SrPbSiGeO6 [Pmmm], +3% biaxial strain in the (001) plane, other dimensions held; PET-OMAD-S (machine-learned potential); energy relative to the unstrained cell: 26.45 meV/atom; mean in-plane stress, positive in tension: 12.38 GPa
tetradymite-type Sb2SeTe2 [R-3m], +2% biaxial strain in the (0001) plane; SevenNet-l3i5+D3(BJ) (machine-learned potential); energy relative to the unstrained cell: 3.791 meV/atom; mean in-plane stress, positive in tension: 1.012 GPa
PbGe [F-43m], +2.25% biaxial strain in the (110) plane, other dimensions held; PET-OMat-S (machine-learned potential); energy relative to the unstrained cell: 9.815 meV/atom; mean in-plane stress, positive in tension: 2.087 GPa
RbAgF3 [Pm-3m], +1% uniaxial strain along [111]; SevenNet-0 (machine-learned potential); energy relative to the unstrained cell: 0.134 meV/atom; uniaxial stress, positive in tension: 0.237 GPa
W7Nb [P-4m2], -0.8% uniaxial strain along [100]; PET-OMat-S (machine-learned potential); energy relative to the unstrained cell: 1.451 meV/atom; uniaxial stress, positive in tension: -3.610 GPa
Ga3AlAs4 [Pmm2], +3% uniaxial strain along [100]; PET-OMAD-S (machine-learned potential); energy relative to the unstrained cell: 5.681 meV/atom; uniaxial stress, positive in tension: 2.660 GPa
BaSr2Ti2SnO9 [P3m1], +3% biaxial strain in the (11-20) plane; PET-OMat-S (machine-learned potential); energy relative to the unstrained cell: 16.63 meV/atom; mean in-plane stress, positive in tension: 6.204 GPa
OsTcO6 [P4/mmm], +0.5% uniaxial strain along [001]; PET-OMAD-S (machine-learned potential); energy relative to the unstrained cell: 0.540 meV/atom; uniaxial stress, positive in tension: 2.708 GPa
MoSSe [P6_3mc], +0.75% biaxial strain in the (0001) plane; DFT (LDA); energy relative to the unstrained cell: 1.515 meV/atom; mean in-plane stress, positive in tension: 1.950 GPa
ZrTi3Si4 [Pm], +1.5% shear strain between [001] and [010]; PET-OMat-S (machine-learned potential); energy relative to the unstrained cell: 1.518 meV/atom; shear stress: 2.058 GPa
GeSi5N8 [Pm], -1% uniaxial strain along [010]; PET-OMat-S (machine-learned potential); energy relative to the unstrained cell: 1.567 meV/atom; uniaxial stress, positive in tension: -4.599 GPa
rock-salt TaC [Fm-3m], +3% uniaxial strain along [001]; PET-MAD-S 1.6 (machine-learned potential); energy relative to the unstrained cell: 16.27 meV/atom; uniaxial stress, positive in tension: 14.95 GPa
CdZnSe2 [P3m1], +1.5% uniaxial strain along [0001], other dimensions held; Stillinger-Weber (force field); energy relative to the unstrained cell: 1.674 meV/atom; uniaxial stress, positive in tension: 1.434 GPa
zinc-blende SiC, +2.4% uniaxial strain along [001]; GFN1-xTB (tight binding); energy relative to the unstrained cell: 4.972 meV/atom; uniaxial stress, positive in tension: 5.978 GPa
orthorhombic ZnSiN2, -2% uniaxial strain along [001]; PET-MAD-S 1.6 (machine-learned potential); energy relative to the unstrained cell: 5.054 meV/atom; uniaxial stress, positive in tension: -7.790 GPa
ScInN2 [R-3m], -3.6% biaxial strain in the (0001) plane; DFT (LDA); energy relative to the unstrained cell: 47.26 meV/atom; mean in-plane stress, positive in tension: -18.97 GPa